First-principles data

compound; symmetry; case; functional; result
Nb2NiPt; C2/m; -; DFT-r2SCAN; average volume per atom 15.2 Å^3/atom
Mg3Lu4Co2; P2/m, No. 10; -; PET-OMat-S (machine-learned potential); bulk modulus 48 GPa
MgPb2Se3; P-3m1, No. 164; sulfur on the selenium site (S_Se) (site 3 of 4), 1/18 substitution; SevenNet-l3i5 (machine-learned potential); substitution energy E_sub 0.03 eV
Mn2Rh3Ge(11-20) slab; P-3m1, No. 164; slab thickness = 8.5 Å; WC; magnetic moment per atom 1.41 Bohr magnetons per atom
Mg2Al2S3Te2; P-3m1, No. 164; freestanding sheet, 2-layer slab; sX-LDA; electron affinity (EA) 3.17 eV
Mo2Ge3; C2/m, No. 12; neutral molybdenum self-interstitial (Mo_i), supercell size: 30 atoms; OFR2; near-Fermi-level density of states (DOS, window half-width ≈ 0.4 eV) 0.494 states/eV per atom
Ca6Pd5Ag; -; (010)-oriented film, film thickness ~15 Å, {110}-oriented with respect to the parent cubic axes; DFT-PBEsol; "cell length a 4.950 Å; b-axis length 6.971 Å; mean distance to the closest neighbouring atom 2.918 Å; thickness between the outermost atoms 12.73 Å"
ReGe5N6O3; P1, No. 1; middle impurity pair; DFT-r2SCAN; "cell spin magnetic moment 2 μ_B; max. atomic spin moment m_s 0.453 μ_B; pair interaction energy E_int (negative values indicate attraction) -0.263 eV"